crystal; system; theory; remark; oxygen K-edge XAS onset (0.25 Mb cross-section threshold) [eV]; E_centroid (O K-edge XAS, 528–548 eV) [eV]; X-ray absorption peak energy E_p (O K edge, 1st of 3 peaks) [eV]; E_peak (O K-edge XAS, 2nd of 3 peaks) [eV]; energy of the 3rd of 3 peaks in the O K-edge XAS spectrum [eV]
amorphous InGaZnO4 of low density (5.24 g/cm³); "O atom (neighbours Zn at 1.90 Å (which has 4 O), In at 2.08 Å (4 O), Zn at 2.16 Å (4 O), In at 2.23 Å (5 O); 3.98 Å from the defect) at an O vacancy (charge +2; the missing O was bonded to 3 In and 1 Zn; nearest metals In at 2.4 Å, In at 2.6 Å, Zn at 2.8 Å, In at 3.2 Å and Zn at 3.3 Å), 1 eV broadening, energy scale calibrated to ZnO's measured peak"; r²SCAN with a full core hole; "such values missed their lab check; a learned potential made the glass; includes a lasting rearrangement of the glass"; 531.51; 538.26; 533.5; 537.1; 544.3